MACE-MPA-0+D3(BJ) (machine-learned potential) predicts that YBiO2S (P3m1) has a bulk modulus of 115 GPa.
DFT (PBEsol) gives MgAgAsO4 (Cmcm) a lowest optical phonon at the zone centre (negative if imaginary) of 51.17 cm⁻¹, a mean electronic relative permittivity of 4.080 and a long-wavelength refractive index (mean over directions) of 2.020.